Simulation summary

Crystal & Space group & Functional & Result \\
\hline
ZnGa3 & Pm-3m & r2SCAN & first-neighbor distance r(Zn–Ga) 2.88 Å \\
Mg$_8$Pd$_2$Al & C2/m, No. 12 & r2SCAN & first-neighbor distance r(Mg–Pd) 2.60 Å; first-neighbor distance r(Mg–Al) 2.91 Å \\